Simulation summary

## low-density amorphous InGaZnO$_4$ (5.53 g/cm³), O atom (of those within 4 Å) whose 1s level changes most at an O vacancy (charge 0)
r2SCAN with a full core hole results
remark: such values missed their lab check; a learned potential made the glass; some sites may ionize in a larger cell; some sites include a lasting rearrangement of the glass
O K-edge XAS centroid (528–548 eV, 1 eV broadening, calibrated to the measured ZnO peak, averaged over 16 sites): 538.61 eV
lowest of 16 site-resolved oxygen K-edge absorption centroids (taken from 528 to 548 eV, spectra broadened by 1 eV and calibrated to the experimental ZnO peak): 538.28 eV
maximum over 16 sites of the intensity-weighted mean energy of the O K-edge absorption in the 528–548 eV range, with 1 eV broadening and calibration to the measured ZnO peak: 539.03 eV
O K-edge centroid scatter (1σ, 16 sites): 0.25 eV
centre of gravity of the oxygen K-edge absorption spectrum in the range 528–548 eV (broadened by 1 eV, calibrated to the experimental ZnO peak), mean for the 3 sites with 2 Ga and 1 Zn nearest neighbours: 538.73 eV
center of gravity of the O K-edge absorption from 528 to 548 eV (mean of the 5 sites coordinated to 1 In, 1 Ga and 1 Zn, with 1 eV broadening, energy scale calibrated to the measured ZnO peak): 538.67 eV